When the reaction MoF6 → MoF5* + F* at a full inhibitor layer of acetylacetone (enol) (bound by Hacac → C5H7O2* + ½ H2; 3.3 per nm²) on clean (110) facet of Mo (1.54 nm² cell) is calculated with r2SCAN+rVV10, the q_Bader of the reacting F atom at the transition state is -0.78 e.